At the TASK level, nitrogen substituting for silicon with added hydrogen close to the interface between Si3N4 and Si(001) (Si side of interface 2, d = 9.0 Å) (remark: one site in one model; one charge is only metastable; the passivant doesn't stay bonded at the defect; the same calculation in HSE06 missed its lab check) shows a transition level above valence band of Si (+1/0) of -0.80 eV.
According to r2SCAN+rVV10, a top Sr atom (originally bonded to 7 F) carrying 1 PEt3 on (111) SrF2 surface (in-plane supercell area: 1.29 nm2) has a Bader charge of the Sr atom of 1.70 e, a total Bader charge of the ligands of 0.04 e, an outward displacement of the Sr atom of 0.07 Å, a length of the Sr atom's shortest bond to the surface of 2.51 Å and a number of the Sr atom's remaining bonds to the surface of 7.
At the LAK on r2SCAN geometries level, an O atom (bonded to 3 In; 3.66 Å from the defect) at an O vacancy (charge +2; the missing O was bonded to 4 In; nearest metals In at 2.0 Å, In at 2.3 Å, In at 2.5 Å, In at 2.6 Å and In at 3.1 Å) in amorphous multicomponent oxide with In, Ga and Zn cations in a mole ratio of 4:1:1 (remark: such values missed their lab check; a learned potential made the glass; includes a lasting rearrangement of the glass) shows a quadrupole coupling C_Q of ¹⁷O of 2.34 MHz.
At the PBEsol ΔSCF on r2SCAN+rVV10 geometries level, a surface Ta atom (bonded to H and 4 N, and to Si of the adsorbate; 0.5 Å below the adsorbate-free surface's top heavy atom; one of 2 alike) beside reacted SiH3 (split into SiH (on N and Ta) and 2 × H (on Ta)) on clean, distorted cubic TaN(100) surface (surface concentration Γ = 0.65 nm⁻²) (remark: its lab check passed, but had no case like this; the thin slab distorts; the surface is metastable, as it has a lower form; the slab is probably too thin, so it may be 0.4 eV off; other products may be lower) shows a core-level Ta 4f7/2 binding-energy shift (relative to the substrate's own line) of -0.98 eV.
At the TASK level, C interstitial near the nitrided SiO2/4H-SiC interface on the polar faces (1.8 Å into the amorphous SiO2 from interface 1, the Si face, (0001), of 4H-SiC against nitrided SiO2, bonded to 1 C + 1 H at charge +2, bonded to 1 C + 2 Si at charge -2) (remark: one site in one model; its rebonding leaves an atom further out short of a bond; the defect moves or rebonds away from this site; not converged with the cell's size; the same calculation in HSE06 missed its lab check) shows an effective correlation energy U (charge +1) of -0.34 eV.
According to LAK on r2SCAN geometries, cerium-doped R3m InGaZnO4 with a dopant concentration of 1.4×10²¹ cm⁻³ (11.1% of the zinc sites) (Ga and Zn on separate crystal planes, periodically arranged neutral dopants, cell fixed to the undoped r2SCAN one, spin-orbit interaction omitted) (remark: the same calculation in HSE06 missed its lab check; the Fermi level is uncertain) has a Fermi level above the valence band edge of 3.477 eV and a rise of the absorption edge of 1.509 eV.
At the HSE06 on r2SCAN geometries level, an In atom (bonded to 6 O; 3.93 Å from the defect) at interstitial H (charge -1; as a hydroxyl; nearest metals In at 2.7 Å, In at 2.8 Å, In at 2.9 Å, In at 3.2 Å and In at 3.7 Å) in glassy In2O3 (remark: such values missed their lab check, which had only other elements; a learned potential made the glass; metals trap two of the electrons, and in HSE06 such forms are almost never as stable as charge +1) shows a quadrupole coupling C_Q of ¹¹⁵In of 177 MHz.
According to PBEsol ΔSCF on r2SCAN+rVV10 geometries, an F atom (bonded to C; one of 6 alike) of intact adsorbed octafluorocyclobutane on bare monoclinic ZrO2(-111) (coverage 0.75 per nm²) (remark: its lab check passed, but had no case like this) has a core-level F 1s binding energy (from the vacuum level of the adsorbate-free surface, calibrated to one measured line) of 694.28 eV.